* monoclinic Y₆Se₅ (C2/m): r2SCAN+rVV10 unscreened Drude plasma frequency ħω_p 2.66 eV, lowest of the three principal unscreened plasma energies 2.55 eV, lowest bulk plasmon energy 12.45 eV, negative of the ratio of the real to the imaginary part of the permittivity at 633 nm 1.0, αs (opaque sample) 39 %, luminous transmittance T_lum for a 10 nm thin film 54 %
* monoclinic ZrCu₂Se₂S (C2/m): r2SCAN shifted to the HSE06 gap index of refraction along b at a wavelength of 589 nm 3.45, refractive index at 589 nm in a direction 9° from the a axis 3.42, index of refraction at 589 nm almost perpendicular to the ab-plane 3.75
* PtZr6N4 (Cmcm): r2SCAN meta-GGA distance between the nearest zirconium and nitrogen atoms 2.21 angstrom, distance between the nearest platinum and zirconium atoms 2.68 angstrom
* rhombohedral Tl₄LaCa₃ (R3̄m): r2SCAN meta-GGA Tl 6p PDOS per atom integrated over occupied states 2.5, occupied Tl 6p band centre relative to EF -1.53 eV
* tetragonal Ga₄Co₅Nb (P4/mmm): r2SCAN meta-GGA Drude plasma frequency 3.09 eV, root-mean-square Fermi velocity 3.79 ×10⁵ m/s, ρ0λ product 21.1 ×10⁻¹⁶ Ω m², lowest plasma frequency ωp 2.45 eV, highest plasma frequency ωp in any direction 3.36 eV, ρ0λ along the best axis 17.5 ×10⁻¹⁶ Ω m²
* Sr2CoReO6 (R-3): r2SCAN+U DOS at EF 0.11 per eV per atom
* hexagonal Cu₉Mg₂Nd (P6₃/mmc): r2SCAN meta-GGA reflectivity at 450 nm 59 %, reflectivity at 550 nm 64 %, reflectivity at 633 nm 76 %, reflectivity at 650 nm 77 %
* tetragonal SnSr₂As₂ (P4/mbm): r2SCAN+rVV10 density of states at the Fermi level with spin-orbit coupling 0.44 per eV per atom